Compound	System	Method	Mean net Bader charge of Sn [e]	Mean net Bader charge of Zr [e]	Mean net Bader charge of O [e]
Sn-substituted Pbca ZrO2 (antipolar orthorhombic), Sn/(all cations) = 6.25%	ε_xx = ε_yy = +2% referred to the polar phase's (001) plane, this phase's own lowest-energy orientation, one SQS realization, Zr30Sn2O64	r²SCAN+rVV10	2.58	2.69	-1.34